Calculated properties

Crystal & Space group & Case & Method & Largest lasting moment of a d shell in the paramagnet [μB] & Largest instantaneous moment of a d shell [μB] & Mass enhancement of the quasiparticles \\
\hline
CoIrGe2 & P21 & -0.8% uniaxial strain along [001] & PBEsol+DMFT & 0.143 & 1.367 & 1.268 \\
CdI2-type titanium(IV) telluride & - & -0.5% uniaxial strain along [11-20] & PBEsol+DMFT & 0.123 & 1.547 & 1.149 \\